First-principles data

Crystal  Case  Method  Remark  Maximum host displacement Δr_max due to all N atoms in the cell [angstrom]  N-induced host strain energy (supercell total for all N atoms) [eV]
atomic N on the Si-terminated hexagonal MoSi2(10-11) surface  7 N adatoms per cell (9.8 nm⁻²), the most weakly bound one in its preferred site while the rest remain adsorbed  rev-vdW-DF2  the layer reconstructs the surface, and other reconstructions may be lower  1.76  4.98